First-principles data

Zr2S3Se (P3m1); LDA; electronic DOS in a window of about ±0.2 eV centered on the Fermi energy 0.306 states/eV per atom
trigonal NbVInC (P-3m1, No. 164); LDA; electronic DOS in a window of about ±0.2 eV centered on the Fermi energy 0.656 states/eV per atom
NbTi3CN3 (P3m1); r2SCAN (remark: doubtful: two programs disagree under PBEsol); electronic DOS in a window of about ±0.2 eV centered on the Fermi energy 0.396 states/eV per atom
ZrGaZn2 (I4/mmm); HSE06; electronic DOS in a window of about ±0.2 eV centered on the Fermi energy 0.470 states/eV per atom; ⟨vF⟩ 6.532 10⁵ m/s; G_VRH 39.25 GPa; Young's modulus E in the Hill approximation 103.3 GPa; C11 163.0 GPa; C12 80.00 GPa
Cu3Ni (P63/mmc); PBEsol; electronic DOS in a window of about ±0.2 eV centered on the Fermi energy 0.483 states/eV per atom
orthorhombic Ca2AlSi (Amm2, No. 38), lattice fixed to that of Ca2GaSi; HSE06; electronic DOS in a window of about ±0.2 eV centered on the Fermi energy 0.231 states/eV per atom; ⟨vF⟩ 5.547 10⁵ m/s
Sc3CoIn2 (P4/mmm), +2.4% biaxial strain in the (110) plane; PBEsol+SOC; electronic DOS in a window of about ±0.2 eV centered on the Fermi energy 0.578 states/eV per atom; largest atomic spin magnetic moment 0.808 μB; largest magnitude of the atomic orbital moment μL 0.038 μB
rhombohedral V2CuC (R3m, No. 160), lattice fixed to that of V2RhC; PBEsol; electronic DOS in a window of about ±0.2 eV centered on the Fermi energy 0.895 states/eV per atom; ⟨vF⟩ 2.372 10⁵ m/s; polarization-averaged intraband plasma energy 3.962 eV; in-plane Drude plasma frequency 4.045 eV; bare c-axis plasma frequency ωp,c 3.792 eV; directionally averaged resistivity–mean free path product 8.633 10⁻¹⁶ Ω m²
tetragonal Fe5SiAs (P4/mmm, No. 123), -1% (001) biaxial strain; PBEsol+SOC; electronic DOS in a window of about ±0.2 eV centered on the Fermi energy 1.103 states/eV per atom; largest atomic spin magnetic moment 2.190 μB; largest magnitude of the atomic orbital moment μL 0.055 μB
monoclinic MgAg2Al2 (C2/m, No. 12), external pressure of 1.5 GPa; r2SCAN; electronic DOS in a window of about ±0.2 eV centered on the Fermi energy 0.244 states/eV per atom
hexagonal TiOsP (P-62m, No. 189); r2SCAN; electronic DOS in a window of about ±0.2 eV centered on the Fermi energy 0.669 states/eV per atom
MgCu2SnS4 (P-42m), on the lattice of MgCu2SnSe4; LDA; electronic DOS in a window of about ±0.2 eV centered on the Fermi energy 0.183 states/eV per atom
monoclinic CoAlSi (P21/m, No. 11), external pressure of 6 GPa; LAK; electronic DOS in a window of about ±0.2 eV centered on the Fermi energy 0.438 states/eV per atom
orthorhombic Ir2NiAgAl4 (Cmmm, No. 65); r2SCAN; electronic DOS in a window of about ±0.2 eV centered on the Fermi energy 0.296 states/eV per atom
tetragonal Au2Ag3 (I4/mmm, No. 139), external pressure of 3 GPa; r2SCAN-L; electronic DOS in a window of about ±0.2 eV centered on the Fermi energy 0.258 states/eV per atom
orthorhombic InGaPBi (P2221, No. 17); r2SCAN; electronic DOS in a window of about ±0.2 eV centered on the Fermi energy 0.030 states/eV per atom
tetragonal W4Ru (I4/mmm, No. 139); rev-vdW-DF2; electronic DOS in a window of about ±0.2 eV centered on the Fermi energy 1.145 states/eV per atom
tetragonal WCu2Al (P4/mmm, No. 123); LDA; electronic DOS in a window of about ±0.2 eV centered on the Fermi energy 0.250 states/eV per atom; ⟨vF⟩ 6.935 10⁵ m/s
BaAs2InS4 (I222), on the lattice of BaAu2InS4; WC; electronic DOS in a window of about ±0.2 eV centered on the Fermi energy 0.268 states/eV per atom
BaAgAu2Zn (I-4m2); r2SCAN; electronic DOS in a window of about ±0.2 eV centered on the Fermi energy 0.427 states/eV per atom; polarization-averaged intraband plasma energy 4.912 eV; in-plane Drude plasma frequency 4.864 eV; bare c-axis plasma frequency ωp,c 5.009 eV; directionally averaged resistivity–mean free path product 15.66 10⁻¹⁶ Ω m²; ρ0λ within the basal plane 16.00 10⁻¹⁶ Ω m²
trigonal Pb3GeSn2 (P3m1, No. 156); GAM; electronic DOS in a window of about ±0.2 eV centered on the Fermi energy 0.279 states/eV per atom
rhombohedral InGa3Sb2As2 (R3m, No. 160); r2SCAN+SOC; electronic DOS in a window of about ±0.2 eV centered on the Fermi energy 0.017 states/eV per atom
cubic Ba2LaPdO6 (Fm-3m, No. 225); r2SCAN; electronic DOS in a window of about ±0.2 eV centered on the Fermi energy 0.873 states/eV per atom
hexagonal Ti2PtAgAl2 (P-6m2, No. 187); PBEsol; electronic DOS in a window of about ±0.2 eV centered on the Fermi energy 0.821 states/eV per atom; polarization-averaged intraband plasma energy 4.235 eV; in-plane Drude plasma frequency 2.630 eV; bare c-axis plasma frequency ωp,c 6.324 eV; directionally averaged resistivity–mean free path product 10.10 10⁻¹⁶ Ω m²; ρ0λ within the basal plane 24.70 10⁻¹⁶ Ω m²